| Crystal | Symmetry | Case | Functional | Isotropic Eliashberg T_c (r2SCAN, SOC-corrected where applicable) [K] |
|---|---|---|---|---|
| Tm3AsS2 | Immm | - | isotropic Eliashberg theory in r2SCAN | 0.4 |
| Ti3Al2O | P4132 | - | isotropic Eliashberg theory in r2SCAN | 0.0 |
| Sc6S5 | C2/m | - | isotropic Eliashberg theory in r2SCAN | 0.1 |
| Ag4Ga | P21/m | spin-orbit: if heavy | isotropic Eliashberg theory in r2SCAN | 0.1 |